Relaxed structures from a DFT study of an α-In2Se3-type monolayer of AlInSeTe2 (Te-Al-Se-In-Te from the bottom)

They can include metastable forms, forms that only their symmetry keeps from distorting, and reference structures, such as a clean host or a free molecule. Many lattices were held, and may come from another functional.

A free-standing sheet (1 Al, 1 In, 1 Se and 2 Te atoms), relaxed in r2SCAN+rVV10:
5
Lattice="3.6063 -2.0821 0 3.6063 2.0821 0 0 0 21" pbc="T T F"
Te 5.77 0 7.419
Al 0.962 0 8.705
Se 3.366 0 10.376
In 5.77 0 12.246
Te 0.962 0 13.753

A free-standing sheet (1 Al, 1 In, 1 Se and 2 Te atoms), relaxed in r2SCAN+rVV10:
5
Lattice="3.6063 -2.0821 0 3.6063 2.0821 0 0 0 21" pbc="T T F"
Te 5.288 0.832 7.119
Al 4.086 -1.251 8.452
Se 2.884 0.832 9.921
In 2.887 0.834 12.45
Te 5.29 0.834 13.893

A free-standing sheet (1 Al, 1 In, 1 Se and 2 Te atoms), relaxed in r2SCAN+rVV10:
5
Lattice="3.6063 -2.0821 0 3.6063 2.0821 0 0 0 21" pbc="T T F"
Te 7.212 0 7.185
Al 2.403 0 8.385
Se 2.405 0 10.693
In 4.809 0 12.36
Te 0 0 13.877

A free-standing sheet (1 Al, 1 In, 1 Se and 2 Te atoms), relaxed in r2SCAN+rVV10 with the lattice free:
5
Lattice="3.4574 -1.9961 0 3.4574 1.9961 0 0 0 21" pbc="T T F"
Te 5.532 0 7.326
Al 0.922 0 8.686
Se 3.227 0 10.387
In 5.532 0 12.218
Te 0.922 0 13.883

A free-standing sheet (1 Al, 1 In, 1 Se and 2 Te atoms), relaxed in r2SCAN+rVV10 with the lattice free:
5
Lattice="3.6063 -2.082 0 3.6063 2.082 0 0 0 21" pbc="T T F"
Te 7.212 0 7.185
Al 2.403 0 8.385
Se 2.405 0 10.693
In 4.809 0 12.361
Te 0 0 13.877

A free-standing sheet (1 Al, 1 In, 1 Se and 2 Te atoms), relaxed in r2SCAN+rVV10 with the lattice free:
5
Lattice="3.6071 -2.0826 0 3.6071 2.0826 0 0 0 21" pbc="T T F"
Te 2.886 0 7.154
Al 5.29 0 8.354
Se 5.29 0 10.662
In 2.886 0 12.332
Te 0.481 0 13.846

A free-standing sheet (1 Al, 1 In, 1 Se and 2 Te atoms), relaxed in r2SCAN+rVV10 with the lattice free:
5
Lattice="3.5498 -2.0495 0 3.5498 2.0495 0 0 0 21" pbc="T T F"
Te 5.206 0.82 7.251
Al 4.023 -1.23 8.61
Se 2.84 0.82 10.086
In 2.84 0.82 12.614
Te 5.206 0.82 14.093

A free-standing sheet (1 Al, 1 In, 1 Se and 2 Te atoms), relaxed in r2SCAN+rVV10 while held at one point of the path of reversal:
5
Lattice="3.6063 -2.0821 0 3.6063 2.0821 0 0 0 21" pbc="T T F"
Te 5.77 0 7.415
Al 0.962 0 8.684
Se 3.366 0 10.417
In 5.77 0 12.23
Te 0.962 0 13.753

A free-standing sheet (1 Al, 1 In, 1 Se and 2 Te atoms), relaxed in r2SCAN+rVV10 while held at one point of the path of reversal:
5
Lattice="3.6063 -2.0821 0 3.6063 2.0821 0 0 0 21" pbc="T T F"
Te 2.711 -1.451 7.079
Al 1.507 0.659 8.305
Se 2.532 0.118 10.33
In 5.64 -0.673 12.467
Te 4.44 1.347 13.935

A free-standing sheet (1 Al, 1 In, 1 Se and 2 Te atoms), relaxed in r2SCAN:
5
Lattice="3.6246 -2.0927 0 3.6246 2.0927 0 0 0 21" pbc="T T F"
Te 5.799 0 7.421
Al 0.967 0 8.698
Se 3.383 0 10.375
In 5.799 0 12.253
Te 0.967 0 13.752

A free-standing sheet (1 Al, 1 In, 1 Se and 2 Te atoms), relaxed in r2SCAN:
5
Lattice="3.6246 -2.0927 0 3.6246 2.0927 0 0 0 21" pbc="T T F"
Te 5.315 0.836 7.124
Al 4.107 -1.258 8.448
Se 2.899 0.836 9.922
In 2.901 0.839 12.455
Te 5.317 0.839 13.889

A free-standing sheet (1 Al, 1 In, 1 Se and 2 Te atoms), relaxed in r2SCAN:
5
Lattice="3.6246 -2.0927 0 3.6246 2.0927 0 0 0 21" pbc="T T F"
Te 0.002 0 7.19
Al 2.419 0 8.382
Se 2.416 0 10.692
In 4.831 0 12.364
Te 7.247 0 13.872

A free-standing sheet (1 Al, 1 In, 1 Se and 2 Te atoms), relaxed in r2SCAN:
5
Lattice="3.6246 -2.0927 0 3.6246 2.0927 0 0 0 21" pbc="T T F"
Te 2.9 0 7.158
Al 5.316 0 8.351
Se 5.316 0 10.661
In 2.9 0 12.335
Te 0.483 0 13.841

A free-standing sheet (1 Al, 1 In, 1 Se and 2 Te atoms), relaxed in r2SCAN with the lattice free:
5
Lattice="3.4728 -2.005 0 3.4728 2.005 0 0 0 21" pbc="T T F"
Te 5.557 0 7.328
Al 0.926 0 8.68
Se 3.241 0 10.387
In 5.557 0 12.224
Te 0.926 0 13.882

A free-standing sheet (1 Al, 1 In, 1 Se and 2 Te atoms), relaxed in r2SCAN with the lattice free:
5
Lattice="3.6247 -2.0926 0 3.6247 2.0926 0 0 0 21" pbc="T T F"
Te 7.248 0 7.19
Al 2.415 0 8.382
Se 2.417 0 10.692
In 4.834 0 12.364
Te 0.001 0 13.872

A free-standing sheet (1 Al, 1 In, 1 Se and 2 Te atoms), relaxed in r2SCAN with the lattice free:
5
Lattice="3.6255 -2.0932 0 3.6255 2.0932 0 0 0 21" pbc="T T F"
Te 2.9 0 7.159
Al 5.317 0 8.351
Se 5.317 0 10.661
In 2.9 0 12.335
Te 0.483 0 13.84

A free-standing sheet (1 Al, 1 In, 1 Se and 2 Te atoms), relaxed in r2SCAN with the lattice free:
5
Lattice="3.5687 -2.0604 0 3.5687 2.0604 0 0 0 21" pbc="T T F"
Te 5.234 0.824 7.256
Al 4.045 -1.236 8.606
Se 2.855 0.824 10.087
In 2.855 0.824 12.618
Te 5.234 0.824 14.088

A free-standing sheet (1 Al, 1 In, 1 Se and 2 Te atoms), relaxed in r2SCAN while held at one point of the path of reversal:
5
Lattice="3.6246 -2.0927 0 3.6246 2.0927 0 0 0 21" pbc="T T F"
Te 5.799 0 7.418
Al 0.967 0 8.677
Se 3.383 0 10.417
In 5.799 0 12.239
Te 0.967 0 13.749

A free-standing sheet (1 Al, 1 In, 1 Se and 2 Te atoms), relaxed in r2SCAN while held at one point of the path of reversal:
5
Lattice="3.6246 -2.0927 0 3.6246 2.0927 0 0 0 21" pbc="T T F"
Te 2.788 -1.377 7.055
Al 1.575 0.745 8.271
Se 2.504 0.14 10.316
In 5.623 -0.772 12.506
Te 4.426 1.264 13.958

A free-standing sheet (1 Al, 1 In, 1 Se and 2 Te atoms), relaxed in PBEsol:
5
Lattice="3.593 -2.0744 0 3.593 2.0744 0 0 0 21" pbc="T T F"
Te 5.749 0 7.442
Al 0.958 0 8.737
Se 3.353 0 10.379
In 5.749 0 12.183
Te 0.958 0 13.76

A free-standing sheet (1 Al, 1 In, 1 Se and 2 Te atoms), relaxed in PBEsol:
5
Lattice="3.593 -2.0744 0 3.593 2.0744 0 0 0 21" pbc="T T F"
Te 5.269 0.829 7.128
Al 4.071 -1.246 8.474
Se 2.873 0.829 9.899
In 2.876 0.831 12.436
Te 5.27 0.831 13.884

A free-standing sheet (1 Al, 1 In, 1 Se and 2 Te atoms), relaxed in PBEsol:
5
Lattice="3.593 -2.0744 0 3.593 2.0744 0 0 0 21" pbc="T T F"
Te 0 0 7.175
Al 2.396 0 8.392
Se 2.396 0 10.713
In 4.79 0 12.352
Te 7.185 0 13.869

A free-standing sheet (1 Al, 1 In, 1 Se and 2 Te atoms), relaxed in PBEsol:
5
Lattice="3.593 -2.0744 0 3.593 2.0744 0 0 0 21" pbc="T T F"
Te 2.874 0 7.152
Al 5.27 0 8.368
Se 5.27 0 10.69
In 2.874 0 12.333
Te 0.479 0 13.847

A free-standing sheet (1 Al, 1 In, 1 Se and 2 Te atoms), relaxed in PBEsol with the lattice free:
5
Lattice="3.4336 -1.9824 0 3.4336 1.9824 0 0 0 21" pbc="T T F"
Te 5.494 0 7.33
Al 0.916 0 8.712
Se 3.205 0 10.373
In 5.494 0 12.206
Te 0.916 0 13.879

A free-standing sheet (1 Al, 1 In, 1 Se and 2 Te atoms), relaxed in PBEsol with the lattice free:
5
Lattice="3.5933 -2.0747 0 3.5933 2.0747 0 0 0 21" pbc="T T F"
Te 0 0 7.175
Al 2.396 0 8.392
Se 2.396 0 10.713
In 4.791 0 12.351
Te -0.001 0 13.869

A free-standing sheet (1 Al, 1 In, 1 Se and 2 Te atoms), relaxed in PBEsol with the lattice free:
5
Lattice="3.5954 -2.0758 0 3.5954 2.0758 0 0 0 21" pbc="T T F"
Te 2.876 0 7.154
Al 5.273 0 8.368
Se 5.273 0 10.69
In 2.876 0 12.333
Te 0.479 0 13.846

A free-standing sheet (1 Al, 1 In, 1 Se and 2 Te atoms), relaxed in PBEsol with the lattice free:
5
Lattice="3.5337 -2.0402 0 3.5337 2.0402 0 0 0 21" pbc="T T F"
Te 5.183 0.816 7.25
Al 4.005 -1.224 8.623
Se 2.827 0.816 10.06
In 2.827 0.816 12.595
Te 5.183 0.816 14.082

A free-standing sheet (1 Al, 1 In, 1 Se and 2 Te atoms), relaxed in PBEsol while held at one point of the path of reversal:
5
Lattice="3.593 -2.0744 0 3.593 2.0744 0 0 0 21" pbc="T T F"
Te 5.749 0 7.437
Al 0.958 0 8.721
Se 3.353 0 10.413
In 5.749 0 12.169
Te 0.958 0 13.76

A free-standing sheet (1 Al, 1 In, 1 Se and 2 Te atoms), relaxed in PBEsol while held at one point of the path of reversal:
5
Lattice="3.593 -2.0744 0 3.593 2.0744 0 0 0 21" pbc="T T F"
Te 6.082 0.344 7.194
Al 1.293 0.362 8.443
Se 2.674 0.059 10.356
In 5.772 -0.35 12.323
Te 0.945 -0.415 13.818

A free-standing sheet (1 Al, 1 In, 1 Se and 2 Te atoms), relaxed in LDA:
5
Lattice="3.5629 -2.0571 0 3.5629 2.0571 0 0 0 21" pbc="T T F"
Te 5.701 0 7.458
Al 0.95 0 8.749
Se 3.325 0 10.387
In 5.701 0 12.166
Te 0.95 0 13.74

A free-standing sheet (1 Al, 1 In, 1 Se and 2 Te atoms), relaxed in LDA:
5
Lattice="3.5629 -2.0571 0 3.5629 2.0571 0 0 0 21" pbc="T T F"
Te 5.225 0.822 7.15
Al 4.037 -1.235 8.492
Se 2.849 0.822 9.907
In 2.852 0.824 12.426
Te 5.226 0.824 13.863

A free-standing sheet (1 Al, 1 In, 1 Se and 2 Te atoms), relaxed in LDA:
5
Lattice="3.5629 -2.0571 0 3.5629 2.0571 0 0 0 21" pbc="T T F"
Te 0 0 7.195
Al 2.375 0 8.406
Se 2.376 0 10.714
In 4.751 0 12.337
Te 0 0 13.848

A free-standing sheet (1 Al, 1 In, 1 Se and 2 Te atoms), relaxed in LDA:
5
Lattice="3.5629 -2.0571 0 3.5629 2.0571 0 0 0 21" pbc="T T F"
Te 2.85 0 7.173
Al 5.226 0 8.383
Se 5.226 0 10.692
In 2.85 0 12.319
Te 0.475 0 13.827

A free-standing sheet (1 Al, 1 In, 1 Se and 2 Te atoms), relaxed in LDA with the lattice free:
5
Lattice="3.3998 -1.9629 0 3.3998 1.9629 0 0 0 21" pbc="T T F"
Te 5.44 0 7.341
Al 0.907 0 8.722
Se 3.173 0 10.38
In 5.44 0 12.184
Te 0.907 0 13.872

A free-standing sheet (1 Al, 1 In, 1 Se and 2 Te atoms), relaxed in LDA with the lattice free:
5
Lattice="3.5628 -2.0572 0 3.5628 2.0572 0 0 0 21" pbc="T T F"
Te 0 0 7.195
Al 2.376 0 8.406
Se 2.376 0 10.714
In 4.75 0 12.338
Te -0.001 0 13.848

A free-standing sheet (1 Al, 1 In, 1 Se and 2 Te atoms), relaxed in LDA with the lattice free:
5
Lattice="3.565 -2.0583 0 3.565 2.0583 0 0 0 21" pbc="T T F"
Te 2.852 0 7.174
Al 5.229 0 8.383
Se 5.229 0 10.692
In 2.852 0 12.319
Te 0.475 0 13.825

A free-standing sheet (1 Al, 1 In, 1 Se and 2 Te atoms), relaxed in LDA with the lattice free:
5
Lattice="3.5055 -2.0239 0 3.5055 2.0239 0 0 0 21" pbc="T T F"
Te 5.141 0.81 7.268
Al 3.973 -1.214 8.637
Se 2.804 0.81 10.064
In 2.804 0.81 12.581
Te 5.141 0.81 14.056

A free-standing sheet (1 Al, 1 In, 1 Se and 2 Te atoms), relaxed in LDA while held at one point of the path of reversal:
5
Lattice="3.5629 -2.0571 0 3.5629 2.0571 0 0 0 21" pbc="T T F"
Te 5.701 0 7.454
Al 0.95 0 8.734
Se 3.325 0 10.416
In 5.701 0 12.158
Te 0.95 0 13.739

A free-standing sheet (1 Al, 1 In, 1 Se and 2 Te atoms), relaxed in LDA while held at one point of the path of reversal:
5
Lattice="3.5629 -2.0571 0 3.5629 2.0571 0 0 0 21" pbc="T T F"
Te 5.958 0.24 7.253
Al 1.212 0.251 8.503
Se 2.704 0.048 10.356
In 5.777 -0.242 12.264
Te 0.976 -0.298 13.76

A free-standing sheet (1 Al, 1 In, 1 Se and 2 Te atoms), loosely relaxed in r2SCAN+rVV10:
5
Lattice="3.6063 -2.0821 0 3.6063 2.0821 0 0 0 21" pbc="T T F"
Te 2.912 0.001 7.148
Al 5.317 0.002 8.348
Se 5.317 0.004 10.657
In 2.906 0.001 12.33
Te 0.503 0.002 13.844
